r2SCAN+rVV10 predicts that cubic Cs(110) grown on monoclinic Bi$_{2}$Se$_{3}$O$_{10}$(110) (remark: this method failed a lab check: work of separation) has a work of separation W$_{sep}$ of 1.13 J m⁻².

r2SCAN+rVV10 gives W(100) [Im-3m] grown on orthorhombic Cu$_{2}$CdSiS$_{4}$(110) a minimum atom–atom distance between film and substrate of 2.38 Å and an interfacial dipole of -0.00131 eV.

r2SCAN with HSE06 band edges gives Sb on In2AsP(001) (remark: this method failed a lab check: a barrier's change between two contacts on one III–V crystal; this method failed a lab check: a barrier's change between two nitrides or other such compounds on Si or Ge) a Schottky barrier height for electrons of 0.152 eV and a Schottky barrier height for holes of 0.599 eV.

r2SCAN+rVV10 with HSE06 band edges gives a film of cubic Y$_{3}$Al$_{5}$O$_{12}$(110) on tetragonal CuGaSe$_{2}$(101) a VBO (Y$_{3}$Al$_{5}$O$_{12}$ − CuGaSe$_{2}$) of -3.01 eV and a CBO (Y$_{3}$Al$_{5}$O$_{12}$ − CuGaSe$_{2}$) of 1.87 eV.

r2SCAN+rVV10 gives cubic Co(100) grown on rhombohedral SrZrN$_{2}$(10-14) (remark: this method failed a lab check: work of separation) a work of separation W$_{sep}$ of 1.49 J m⁻².

r2SCAN+rVV10 predicts that cubic Pt(111) grown on orthorhombic Al$_{4}$CO$_{4}$(110) (remark: this method failed a lab check: work of separation) has a work of separation W$_{sep}$ of 1.07 J m⁻².

r2SCAN+rVV10 predicts that hexagonal NbSe$_{2}$(0001) grown on cubic AlSb(110) has a minimum atom–atom distance between film and substrate of 2.41 Å and an interfacial dipole of 1.70 eV.

r2SCAN meta-GGA predicts that Ir3Ru on amorphous ZrO2 (remark: a learned potential made the glass) has a Φ$_{m}$ of the separated electrode of 4.95 eV and an unrelaxed work of separation of 2.13 J m⁻².

r2SCAN+rVV10 gives P-3m1 TiSe2(0001) on Fm-3m Cu(100) a work of separation W$_{sep}$ of 1.36 J m⁻², a minimum atom–atom distance between film and substrate of 2.40 Å and a work function of TiSe$_{2}$ minus that of Cu of 0.858 eV.

r2SCAN+rVV10 predicts that I41/amd Sn(110) on C2/m CoGe(110), fit 2 has a work of separation W$_{sep}$ of 2.56 J m⁻², a minimum atom–atom distance between film and substrate of 2.50 Å and a work function of Sn minus that of CoGe of -0.395 eV.

r2SCAN+rVV10 with HSE06 band edges gives I-4 ZnIn2Te4(100) on F-43m BP(100) a VBO (ZnIn$_{2}$Te$_{4}$ − BP) of 0.248 eV and a CBO (ZnIn$_{2}$Te$_{4}$ − BP) of -0.256 eV.

r2SCAN+rVV10 with HSE06 band edges gives a film of cubic ZnSe(110) on hexagonal Si$_{3}$N$_{4}$(10-10) a VBO (ZnSe − Si$_{3}$N$_{4}$) of 0.846 eV and a CBO (ZnSe − Si$_{3}$N$_{4}$) of -2.60 eV.

r2SCAN meta-GGA predicts that a (30-1)-oriented surface of Y$_{5}$ZrN$_{6}$ (space group C2/m) has a specific surface energy of 1.21 J m⁻².

r2SCAN with HSE06 band edges gives Y3Si5 on Ge(111) a Schottky barrier height for electrons of 0.108 eV and a Schottky barrier height for holes of 0.545 eV.

r2SCAN+rVV10 with HSE06 band edges predicts that I41/amd GdVO4(100) on P63mc CdSe(10-10) (remark: 4f levels left out) has a VBO (GdVO$_{4}$ − CdSe) of -2.86 eV and a CBO (GdVO$_{4}$ − CdSe) of 0.139 eV.

r2SCAN+rVV10 with HSE06 band edges predicts that a film of monoclinic Ga$_{2}$Se$_{3}$(010) on cubic Ge(110) has a VBO (Ga$_{2}$Se$_{3}$ − Ge) of -1.54 eV and a CBO (Ga$_{2}$Se$_{3}$ − Ge) of -0.156 eV.

r2SCAN+rVV10 with HSE06 band edges gives a film of cubic CdS(110) on cubic Sc$_{4}$C$_{3}$(110) a VBO (CdS − Sc$_{4}$C$_{3}$) of -2.46 eV and a CBO (CdS − Sc$_{4}$C$_{3}$) of -1.32 eV.

r2SCAN+rVV10 with HSE06 band edges gives a film of orthorhombic Ba$_{5}$Sb$_{4}$(100) on cubic BaS(100), coincidence cell 2 a VBO (Ba$_{5}$Sb$_{4}$ − BaS) of 1.85 eV and a CBO (Ba$_{5}$Sb$_{4}$ − BaS) of -0.501 eV.

HSE06 with r2SCAN's spin-orbit shift predicts that InSe on MoTe2 has a calculated bandgap of MoTe$_{2}$ of 1.37 eV and a calculated bandgap of InSe of 2.39 eV.

r2SCAN+rVV10 with HSE06 band edges gives I41md NbP(001) on P63/mmc LiO(10-12) (remark: this method failed a lab check: a barrier's change between two metals on one substrate) a Schottky barrier height for electrons of 1.26 eV and a Schottky barrier height for holes of 3.10 eV.

r2SCAN+rVV10 predicts that cubic YSb(100) grown on tetragonal Mo$_{2}$N(001) has a work of separation W$_{sep}$ of 2.58 J m⁻², a minimum atom–atom distance between film and substrate of 2.37 Å and a work function of YSb minus that of Mo$_{2}$N of 0.319 eV.

r2SCAN+rVV10 predicts that orthorhombic AlInN$_{2}$(010) [wurtzite (10-10)] grown on orthorhombic YScO$_{3}$(110) has a work of separation W$_{sep}$ of 1.67 J m⁻², a minimum atom–atom distance between film and substrate of 2.11 Å and an interfacial dipole of 0.499 eV.

r2SCAN+rVV10 gives a LaOCl/PbI$_{2}$ heterobilayer an E$_{b}$ of 8.93 meV Å⁻², an interlayer distance of 3.50 Å and an interfacial dipole of -0.0115 eV.

r2SCAN+rVV10 gives CrB-type VB (partner: MgO(001), face: (0 1 0)) an interfacial adhesion work with MgO(001) computed using r2SCAN+rVV10 of 2.86 J m⁻², a r2SCAN+rVV10 wetting ratio with MgO(001) of 0.33 and an interface energy γ$_{int}$ on MgO(001) from r²SCAN+rVV10 of 2.80 J m⁻².